HI* dissociation into H* and I* on CH2CHCH2-covered Mo(110) (CH2CHCH2 coverage 2.7 nm⁻²), supercell area of 1.12 nm² by rev-vdW-DF2 (remark: this method missed its lab check on clean surfaces' barriers; the clean surface was searched harder than the layer; the clean surface's value is doubtful) => transition-state energy relative to that on the clean surface, both referenced to the gas phase 0.41 eV
N2O(ads) → NO(ads) + N(ads) on acetylacetonate-covered Rh(111) (1.9 ligands/nm²), 1.57 nm² cell, acac: acetylacetonate by RPBE//rev-vdW-DF2 (remark: the clean surface's cell may differ in width) => transition-state energy relative to that on the clean surface, both referenced to the gas phase 0.16 eV
reaction Ru(acac)2(CO)2* + H* → Ru(acac)(CO)2* + Hacac* on Ru(10-15) precovered with 8.9 H per nm², 1.69 nm² cell, Hacac: acetylacetone (enol), acac: acetylacetonate by r²SCAN+rVV10//rev-vdW-DF2 (remark: the same calculation in rev-vdW-DF2 missed its lab check on clean surfaces' barriers; the clean surface was searched harder than the layer; DFT didn't follow the whole path; it binds differently on the clean surface; the clean surface's cell may differ in width; the clean surface's value is doubtful) => transition-state energy relative to that on the clean surface, both referenced to the gas phase 1.56 eV
Si3H8* dissociation into SiH3SiH2SiH2* and H* on Si-terminated Mo3Si(110) with 14.8 preadsorbed F atoms per nm², supercell area of 1.35 nm² by optB88-vdW//rev-vdW-DF2 (remark: the same calculation in rev-vdW-DF2 missed its lab check on clean surfaces' barriers; the layer has a lower arrangement that the search missed; the surface itself rearranges; counts from the reactant's rearranged layer; the top may be too high, as its layer is in a higher form than the reactant's; may include a further rebuilding of the surface; it binds differently on the clean surface) => transition-state energy relative to that on the clean surface, both referenced to the gas phase 1.95 eV